Computed values

perovskite BaTiO3 with 1 Ti substituting for Ba and 1 Ba vacancy per 8 formula units, most stable configuration found, stress-free, Pm symmetry by r2SCAN+rVV10 (remark: not checked against measurements) => calculated energy gap 2.0 eV
BaZrO3 in its perovskite form, (001) film at +3% biaxial strain, space group Ima2 by DD-PBE0 on r2SCAN+rVV10 geometries (remark: not checked against measurements; its symmetry isn't settled) => calculated energy gap 4.8 eV
SrHfO3 in its perovskite form, biaxially strained (001) film, ε = +3%, Pnma structure by DD-PBE0 on r2SCAN+rVV10 geometries (remark: not checked against measurements) => calculated energy gap 6.1 eV
rock salt Ga0.75Sc0.25N with In on 2.08% of the cation sites, stress-free, one quasi-random Ga35Sc12InN48 cell by r2SCAN+rVV10 (remark: the same calculation in HSE06 missed its lab check) => calculated energy gap (counting any defect levels) 2.0 eV
In-substituted wurtzite AlN (16.7% cation-site substitution), (0001) film, in-plane biaxial strain 0%, a single quasi-random Al40In8N48 configuration by r2SCAN meta-GGA (remark: the same calculation in HSE06 missed its lab check) => calculated energy gap (counting any defect levels) 3.4 eV
(Zn, Hf)-codoped w-Al0.67Sc0.33N with Zn on 8.33% and Hf on 8.33% of cation sites, stress-free, Al24Sc16Hf4Zn4N48 SQS supercell, one configuration by HSE06 hybrid DFT (remark: this method missed its lab check) => calculated energy gap (counting any defect levels) 3.4 eV
Ce-doped monoclinic ZrO2 (P21/c) with 6.25% of cation sites substituted, -1% biaxial strain relative to the polar phase's (001) plane, lowest-energy orientation for this phase, one Zr30Ce2O64 SQS cell by DFT-LDA (remark: not checked against measurements) => calculated energy gap (counting any defect levels) 2.4 eV
antipolar orthorhombic (Pbca) HfO2 with Ga on 12.5% of the cation sites and Ta on 12.5% of the cation sites, stress-free, one quasi-random Hf24Ga4Ta4O64 cell by r2SCAN meta-GGA (remark: not checked against measurements) => calculated energy gap (counting any defect levels) 4.0 eV
rock salt-type ZnO:Mg (75% of cations), stress-free, Mg36Zn12O48 SQS supercell, one configuration by HSE06 on r2SCAN+rVV10 geometries (remark: this method missed its lab check) => calculated energy gap (counting any defect levels) 4.9 eV
P42/nmc-phase HfO2 with 6.25% La and 6.25% Y cation substitution, compensated by vacancies on 3.12% of the O sites, stress-free, Hf28La2Y2O62 SQS supercell, one configuration by HSE06 on r2SCAN+rVV10 geometries (remark: not checked against measurements; the tetragonal cell is distorted, and is tetragonal only on average) => calculated energy gap (counting any defect levels) 5.9 eV
Pca2₁ ZrO2 with La on 12.5% and Ta on 12.5% of the cation sites, stress-free, Zr24La4Ta4O64 SQS supercell, one configuration by r2SCAN+rVV10 (remark: not checked against measurements; the polar phase is strongly distorted) => calculated energy gap (counting any defect levels) 4.1 eV
the 180° domain wall on (100) in polar orthorhombic (Pca21) ZrO2, with the tetragonal pattern reversed and the polar layers in register, at -2% biaxial strain across the polar axis by r2SCAN+rVV10 (remark: not checked against measurements) => calculated energy gap (of a single domain, on the supercell's k-mesh) 4.4 eV, calculated energy gap (with the walls, on the supercell's k-mesh) 4.2 eV, valence band maximum relative to that of a single domain 0.11 eV, change in conduction band minimum from the single-domain value -0.08 eV